DFT results

Compound & Symmetry & Method & Result \\
\hline
La$_{2}$CuAg & #160 & DFT-r2SCAN & volume 29.5 Å³ per atom \\
GaRhF6 & R-3 & DFT-PBEsol & calculated band gap 1.55 eV \\